Calculated properties

At the r²SCAN level, trigonal BaZnS2O8 (P-3, no. 147) shows a vibrational frequency with the highest IR intensity of 1111 cm⁻¹, an I_IR of the strongest band of 3894 km/mol, an IR intensity summed over all modes of 7149 km/mol and a highest polar LO phonon frequency of 1213 cm⁻¹. According to r²SCAN, monoclinic AlPd2Ca2 (C2/c, no. 15) has a first moment of the normalized calcium partial phonon density of states of 157 cm⁻¹, a first moment of the normalized palladium partial phonon density of states of 109 cm⁻¹ and a first moment of the normalized aluminum partial phonon density of states of 242 cm⁻¹. At the r2SCAN+rVV10 level, tetragonal Tl2TeI2Cl4 (I4/m, no. 87) shows a u_rms,∥c(Tl, 298 K) of 0.268 Å, a u_rms of Tl perpendicular to c at 298 K of 0.206 Å, a u_rms,∥c(Te, 298 K) of 0.126 Å, a u_rms of Te perpendicular to c at 298 K of 0.146 Å, a u_rms,∥c(I, 298 K) of 0.130 Å and a u_rms of I perpendicular to c at 298 K of 0.186 Å. According to HSE06 with spin–orbit coupling, negative charge carriers (e⁻) in beta-hafnium nitride bromide (R-3m, no. 166) has an absolute Seebeck coefficient S(T = 600 K) at doping level N = 1e+18 cm⁻³ of -648 μV K⁻¹, an absolute Seebeck coefficient S(T = 600 K) at doping level N = 1e+19 cm⁻³ of -450 μV K⁻¹, an absolute Seebeck coefficient S(T = 600 K) at doping level N = 1e+20 cm⁻³ of -252 μV K⁻¹ and an absolute Seebeck coefficient S(T = 600 K) at doping level N = 1e+21 cm⁻³ of -68 μV K⁻¹.